crystal	symmetry	functional	result
triclinic RuS3Cl8	P-1	r2SCAN+rVV10 shifted to the HSE06 gap	refractive index extrapolated to infinite wavelength 2.20; clamped-ion dielectric permittivity ε(∞) 4.84; refractive index at a wavelength of 589 nm 2.34; double refraction at long wavelengths 0.088; birefringence Δn at 589 nm 0.114; Abbe no. 11
orthorhombic Au3NiLa4	Pmm2	r²SCAN	formation energy -0.7 eV atom⁻¹
C13H14O3S	P-1	r2SCAN+rVV10	avg. Bader charge (C) 0.17 e; avg. Bader charge (H) 0.10 e; avg. Bader charge (O) -1.22 e; avg. Bader charge (S) 0.08 e
CsInGa2Cl8	P-3	r2SCAN+rVV10 shifted to the HSE06 gap	real part of the refractive index at 589 nm with the electric field perpendicular to c 1.77; refractive index at 589 nm for light polarized along c 1.80
CsNaLiP	R3m	r2SCAN+rVV10	energy above the convex hull 62 meV/atom; atomisation energy per atom 2.26 eV atom⁻¹; D_calc 2.68 g/cc
monoclinic Sc5YS6	C2/m	r²SCAN	volume-normalized absorption cross section of a small nanosphere in water (400–700 nm) 58 μm²/μm³; volume-normalized absorption cross section of a small nanosphere in water (700–1350 nm) 3.3 μm²/μm³
rhombohedral Zr8C4ON3	R-3m	r²SCAN	450 nm reflectance 19 %; 550 nm reflectance 35 %; 633 nm reflectance 65 %; 650 nm reflectance 67 %
ScRu3Sn2	P-3m1	r²SCAN	average volume per atom 16 Å^3/atom